Calculated properties

| Compound | Space group | System | Functional | Remark | Result | expt. |
|---|---|---|---|---|---|---|
| NbW3S8 | Cm | -1% uniaxial strain along [010] | rev-vdW-DF2 | - | calculated band gap E_g 0.0 eV | - |
| zinc blende aluminum phosphide | F-43m, #216 | +3.6% axial strain in the [110] direction | PBE | without LO-TO splitting | maximum zone-center phonon frequency (no LO-TO splitting) 427 cm^-1 | unstrained AlP (zincblende, F-43m): zone-centre TO phonon 54.5 meV |
| LiLaTi2O6 | I-42m, #121 | - | PBEsol | - | min. optical phonon freq. at Γ (imag. as negative) -165.8 cm^-1; mean high-frequency relative permittivity 6.693; mean long-wavelength refractive index 2.587; signed birefringence (n_ε − n_ω) 0.028 | - |
| CuSnO2 | Imma, #74 | +2% biaxial strain in (100), no Poisson relaxation | PBEsol | - | N(E) within ~0.2 eV of E_F 0.461 states/eV per atom; spin polarisation in the vicinity of the Fermi level 9.07 %; maximum local spin moment 0.210 μ_B; E_strain 3.894 meV per atom; average in-plane stress (tensile positive) 2.085 GPa | - |
| ordered Mg0.5Cd0.5Sn0.5Ge0.5O3 | R3, #146 | +3% biaxial strain in (0001), no Poisson relaxation | r²SCAN | - | electron effective mass m* 0.23 m_e | - |
| MgGeNP | P3m1, #156 | +1% axial strain in the [11-20] direction | LAK | - | hole eff. mass (directional harmonic avg.) 0.399 m_e | - |
| In2Ga2N3As | Cm | - | LDA | - | total DOS at the Fermi energy 0.114 states/eV per atom | - |
| CSiGe2 | R3m | - | PBE | - | calculated band gap E_g 0.0 eV | - |
| Al2NP | R3m, #160 | - | r²SCAN | - | a-axis length 3.461 Å; lattice constant c 17.37 Å; density 2.734 g cm⁻³; average nearest-neighbor distance 2.027 Å; shortest Al–X distance (X in the first shell) 1.897 Å; d_max from Al to its first coordination shell 2.067 Å | - |
| beta-chromium phosphate | Cmcm, #63 | +3% biaxial strain in (001), no Poisson relaxation | r²SCAN | not the ground state | magnetic moment per atom 0.5 μ_B/atom | - |
| AlBN2 | P3m1, #156 | - | PET-OMAD-S (machine-learned potential) | - | ΔH_f -1.1 eV/atom | - |
| Cd3SeTe2 | Cm, #8 | -0.5% axial strain in the [001] direction | PBE | - | electron effective mass m* 0.06 m_e | - |